First-principles data

According to DFT (PBEsol), Cs2Ca2AsSb (P4mm) has a low-frequency dielectric constant of 12.2.
According to DFT (PBEsol), CsRbMg2Sb2 (P4mm) (remark: doubtful) has a low-frequency dielectric constant of 12.6.
At the DFT (r2SCAN) level, CuBiW2O8 (P1) (+1% biaxial strain in (001), no Poisson relaxation) shows a low-frequency dielectric constant of 58.7.
At the r²SCAN+D3(BJ) level, SrSnSeO6 (P312) (in the CaSnSeO6 lattice) shows a low-frequency dielectric constant of 9.5.
According to DFT (PBEsol), LaZrTaO6 (P-31c) has a low-frequency dielectric constant of 26.8.
At the DFT (r2SCAN) level, Ba4BiCl5 (Immm) shows a low-frequency dielectric constant of 9.1.
At the BLYP+U level, KZrF5 (Immm) shows a low-frequency dielectric constant of 7.1.
At the DFT (r2SCAN) level, NaK3ZrSe4 (P-43m) (in the NaAg3ZrSe4 lattice) shows a low-frequency dielectric constant of 7.2.